Calculations on Rb2TiCl2Br4 [C2/m] with DFT (LDA) (remark: doubtful) yield a m<sub>e</sub>* of 2.21 m_e.

Calculations on Na2BaS2 [P-3m1] with WC yield a m<sub>e</sub>* of 0.28 m_e.

Calculations on GaAgRbF<sub>5</sub> [Pmmm, no. 47] with PBEsol+D3 yield a m<sub>e</sub>* of 0.58 m_e.

Calculations on In<sub>3</sub>Zn<sub>3</sub>AsP<sub>2</sub>Te<sub>3</sub> [Cm, no. 8] with DFT-r2SCAN yield a m<sub>e</sub>* of 0.07 m_e.

Calculations on GaAlSe<sub>3</sub> [Cc, no. 9] with DFT-PBEsol (remark: doubtful) yield a m<sub>e</sub>* of 0.23 m_e.

With r²SCAN+D3(BJ), we obtain for Sr<sub>2</sub>SeI<sub>2</sub> [P-3m1, no. 164] a m<sub>e</sub>* of 0.56 m_e.

With DFT-PBEsol, we obtain for Al<sub>3</sub>As<sub>2</sub>N [Cmc2<sub>1</sub>, no. 36] (remark: doubtful) a m<sub>e</sub>* of 0.33 m_e.

With DFT-r2SCAN, we obtain for TaLaSr<sub>2</sub>O<sub>6</sub> [C2/m, no. 12] a m<sub>e</sub>* of 0.80 m_e.

Calculations on Cd<sub>2</sub>RbBO<sub>3</sub>BrCl [R3, no. 146] with HISS yield a m<sub>e</sub>* of 0.51 m_e.

Calculations on AuCsC<sub>2</sub> [P4<sub>2</sub>/mmc, no. 131] with DFT-PBEsol yield a m<sub>e</sub>* of 0.34 m_e.

With vdW-DF-C09, we obtain for YNaSeTe [R3m, no. 160] a m<sub>e</sub>* of 0.45 m_e.

Calculations on Mg<sub>2</sub>SrS<sub>3</sub> [P-3m1, no. 164] with OFR2 yield a m<sub>e</sub>* of 0.48 m_e.